Simulation summary

With r2SCAN meta-GGA, we obtain for tetragonal CeZnSbO (P4/nmm, tetragonal) (remark: the magnetic order is undecided) a largest atomic moment of 0.93 μB, a magnetisation of 0.14 T, a size of the spin polarisation at Fermi level of 83 % and a lead of parallel spins over the best other order of 2 meV per magnetic atom.